Simulation summary

Task: estimate the GGA-PBEsol result for InKSe2 (I4/mcm, no. 140).
Answer: harmonic average of the effective mass of holes over crystal directions 0.777 mₑ, VRH shear modulus G 13.70 GPa, VRH-averaged elastic modulus E 34.34 GPa, stiffness matrix element C11 40.43 GPa and stiffness matrix element C12 11.99 GPa

Task: estimate the GGA-PBEsol result for rorisite (CaFCl) (P4/nmm) (+1.5% biaxial strain in the (001) plane) (remark: doubtful).
Answer: harmonic average of the effective mass of holes over crystal directions 1.503 mₑ

Task: estimate the r2SCAN+D3(BJ) result for defect chalcopyrite HgGa2S4 (I-4).
Answer: harmonic average of the effective mass of holes over crystal directions 0.446 mₑ

Task: estimate the r²SCAN result for GaIn2N3 (P-3m1, no. 164).
Answer: harmonic average of the effective mass of holes over crystal directions 0.603 mₑ

Task: estimate the TPSS result for Sc2InAlN4 (R3m).
Answer: harmonic average of the effective mass of holes over crystal directions 0.604 mₑ

Task: estimate the RPBE result for 2H-silicon carbide (P63mc, no. 186) (shear strain of +2.25% between the [0001] and [11-20] directions).
Answer: harmonic average of the effective mass of holes over crystal directions 0.654 mₑ, E_strain 2.540 meV/atom and shear stress 3.381 GPa
Experimentally, unstrained SiC (α, hexagonal, P63mc) has a hole mass of 1 m_e.

Q: What does optB86b-vdW give for AlGa2N3 (I-4m2, no. 119) (cell parameters taken from In2AlN3)?
A: The harmonic average of the effective mass of holes over crystal directions is 0.262 mₑ.

Task: estimate the LDA result for MgCdZnTe3 (P3m1).
Answer: harmonic average of the effective mass of holes over crystal directions 0.226 mₑ